First-principles data

When Rb2ZnGeTe4 (I-42m) is calculated with rSCAN, the calculated band-gap energy is 0.8 eV.

When Zr4CO3 (Pm-3m) is calculated with HSE, the calculated band-gap energy is 0.0 eV.